{"formula": "cubic Er4Os7Ge6 (erbium osmium germanide)", "sg": "Im-3m, cubic", "xc": "r2SCAN", "free-carrier plasma frequency [eV]": 2.58, "RMS Fermi velocity [×10⁵ m/s]": 2.33, "ρλ [×10⁻¹⁶ Ω m²]": 19.1}
{"formula": "rhombohedral La2Ni6B (lanthanum nickel boride)", "sg": "R-3m, rhombohedral", "xc": "r2SCAN", "free-carrier plasma frequency [eV]": 2.89, "RMS Fermi velocity [×10⁵ m/s]": 3.90, "ρλ [×10⁻¹⁶ Ω m²]": 25.5, "minimum plasma energy ħω_p [eV]": 2.76, "largest principal plasma frequency [eV]": 2.96, "product of bulk resistivity and mean free path (ρ0λ) along the optimal axis [×10⁻¹⁶ Ω m²]": 23.9}
{"formula": "triclinic intermetallic CoNi7Pt4", "sg": "P-1, triclinic", "xc": "r2SCAN", "free-carrier plasma frequency [eV]": 5.20, "RMS Fermi velocity [×10⁵ m/s]": 3.82, "ρλ [×10⁻¹⁶ Ω m²]": 8.87, "minimum plasma energy ħω_p [eV]": 5.04, "largest principal plasma frequency [eV]": 5.40, "product of bulk resistivity and mean free path (ρ0λ) along the optimal axis [×10⁻¹⁶ Ω m²]": 7.92}
{"formula": "tetragonal intermetallic CePdGa5", "sg": "P4/mmm, tetragonal", "xc": "r2SCAN", "free-carrier plasma frequency [eV]": 3.90, "RMS Fermi velocity [×10⁵ m/s]": 4.81, "ρλ [×10⁻¹⁶ Ω m²]": 17.2, "minimum plasma energy ħω_p [eV]": 2.28, "largest principal plasma frequency [eV]": 4.50, "product of bulk resistivity and mean free path (ρ0λ) along the optimal axis [×10⁻¹⁶ Ω m²]": 13.4}
{"formula": "orthorhombic ordered CoSb0.5As0.5", "sg": "Pmma, orthorhombic", "xc": "r2SCAN", "free-carrier plasma frequency [eV]": 2.95, "RMS Fermi velocity [×10⁵ m/s]": 3.29, "ρλ [×10⁻¹⁶ Ω m²]": 19.9, "minimum plasma energy ħω_p [eV]": 2.64, "largest principal plasma frequency [eV]": 3.13, "product of bulk resistivity and mean free path (ρ0λ) along the optimal axis [×10⁻¹⁶ Ω m²]": 16.9}
{"formula": "monoclinic intermetallic Sr2Ni2Zn3", "sg": "C2/m, monoclinic", "xc": "r2SCAN", "free-carrier plasma frequency [eV]": 3.98, "RMS Fermi velocity [×10⁵ m/s]": 4.91, "ρλ [×10⁻¹⁶ Ω m²]": 16.1, "minimum plasma energy ħω_p [eV]": 2.98, "largest principal plasma frequency [eV]": 4.48, "product of bulk resistivity and mean free path (ρ0λ) along the optimal axis [×10⁻¹⁶ Ω m²]": 13.4}
{"formula": "tetragonal LiCdZnF6 (lithium cadmium zinc fluoride)", "sg": "P42nm, tetragonal", "xc": "r2SCAN", "free-carrier plasma frequency [eV]": 1.39, "RMS Fermi velocity [×10⁵ m/s]": 1.91, "ρλ [×10⁻¹⁶ Ω m²]": 49.0, "minimum plasma energy ħω_p [eV]": 0.39, "largest principal plasma frequency [eV]": 1.68, "product of bulk resistivity and mean free path (ρ0λ) along the optimal axis [×10⁻¹⁶ Ω m²]": 33.7}
{"formula": "cubic InCr5Se8 (indium chromium selenide)", "sg": "F-43m, cubic", "xc": "r2SCAN", "free-carrier plasma frequency [eV]": 0.34, "RMS Fermi velocity [×10⁵ m/s]": 2.21, "current spin polarization [%]": -79}
{"formula": "orthorhombic CoNi14As (cobalt nickel arsenide)", "sg": "Amm2, orthorhombic", "xc": "r2SCAN", "free-carrier plasma frequency [eV]": 3.87, "RMS Fermi velocity [×10⁵ m/s]": 2.41, "ρλ [×10⁻¹⁶ Ω m²]": 10.5, "minimum plasma energy ħω_p [eV]": 3.82, "largest principal plasma frequency [eV]": 3.94, "product of bulk resistivity and mean free path (ρ0λ) along the optimal axis [×10⁻¹⁶ Ω m²]": 9.30}
{"formula": "tetragonal SrAuZn2Ge (strontium gold zinc germanide)", "sg": "I4mm, tetragonal", "xc": "r2SCAN", "free-carrier plasma frequency [eV]": 5.47, "RMS Fermi velocity [×10⁵ m/s]": 9.05, "ρλ [×10⁻¹⁶ Ω m²]": 15.4, "minimum plasma energy ħω_p [eV]": 4.89, "largest principal plasma frequency [eV]": 6.47, "product of bulk resistivity and mean free path (ρ0λ) along the optimal axis [×10⁻¹⁶ Ω m²]": 13.0}
{"formula": "orthorhombic Y3Ir2Si3 (yttrium iridium silicide)", "sg": "Cmcm, orthorhombic", "xc": "r2SCAN", "free-carrier plasma frequency [eV]": 2.18, "RMS Fermi velocity [×10⁵ m/s]": 2.74, "ρλ [×10⁻¹⁶ Ω m²]": 29.7, "minimum plasma energy ħω_p [eV]": 1.74, "largest principal plasma frequency [eV]": 2.71, "product of bulk resistivity and mean free path (ρ0λ) along the optimal axis [×10⁻¹⁶ Ω m²]": 20.0}
{"formula": "Ca3Ni2Ge4", "sg": "C2/m", "xc": "r2SCAN", "free-carrier plasma frequency [eV]": 3.37, "RMS Fermi velocity [×10⁵ m/s]": 4.14, "ρλ [×10⁻¹⁶ Ω m²]": 19.9, "minimum plasma energy ħω_p [eV]": 2.12, "largest principal plasma frequency [eV]": 4.36, "product of bulk resistivity and mean free path (ρ0λ) along the optimal axis [×10⁻¹⁶ Ω m²]": 11.7}